DFT results

Compound & Space group & System & Theory & Remark & Result \\
\hline
trigonal Li₄ZnFeO₄ & P3̄m1 & superlattice with 1/1 periodicity & PET-OMat-S (machine-learned potential) & - & C11 160.2 GPa; C12 117.2 GPa; C13 62.30 GPa; C33 164.4 GPa; C44 39.83 GPa \\
Pd2AgSn & Fm-3m & - & SevenNet-l3i5 (machine-learned potential) & - & C11 114.0 GPa; C12 132.6 GPa; C44 43.73 GPa; maximum phonon frequency at Γ (simulation cell) 155.8 cm-1 \\
rhombohedral Sb₂FeGaO₆ & R3 & - & MACE-MPA-0 (machine-learned potential) & not the ground state & C11 158.2 GPa; C12 76.28 GPa; C13 0.79 GPa; C33 104.2 GPa; C44 1.80 GPa \\
Nb4CNO2 & R-3m & 1 + 1 superlattice & MACE-MPA-0 (machine-learned potential) & doubtful: it relaxed to a cell whose proportions differ from the given one's by over 8% & C11 183.0 GPa; C12 154.6 GPa; C13 182.2 GPa; C33 310.6 GPa; C44 -66.75 GPa \\
MnCdAsI & P3m1 & - & MACE-MPA-0 (machine-learned potential) & - & C11 35.46 GPa; C12 47.62 GPa; C13 19.44 GPa; C33 63.93 GPa; C44 -0.21 GPa; maximum phonon frequency at Γ (simulation cell) 152.8 cm-1 \\
LaScTaNbO8 & I-4 & 1 + 1 superlattice & SevenNet-l3i5 (machine-learned potential) & - & C11 157.7 GPa; C12 164.2 GPa; C13 83.88 GPa; C33 174.3 GPa; C44 14.35 GPa; maximum phonon frequency at Γ (simulation cell) 780.3 cm-1 \\
trigonal NaBiTeSe & P3m1 & superlattice with 1/1 periodicity & PET-MAD-S 1.6+D3(BJ) (machine-learned potential) & - & C11 37.70 GPa; C12 46.08 GPa; C13 11.62 GPa; C33 19.31 GPa; C44 5.47 GPa; maximum phonon frequency at Γ (simulation cell) 213.1 cm-1 \\
InBN2 & P3m1 & - & PET-OMAD-S (machine-learned potential) & - & C11 86.00 GPa; C12 259.1 GPa; C13 109.6 GPa; C33 544.1 GPa; C44 62.63 GPa; maximum phonon frequency at Γ (simulation cell) 1128 cm-1 \\
MnCdSn2N2P2 & P3m1 & 1 + 1 superlattice & PET-OMat-S (machine-learned potential) & - & C11 56.63 GPa; C12 22.37 GPa; C13 16.63 GPa; C33 37.37 GPa; C44 -47.50 GPa \\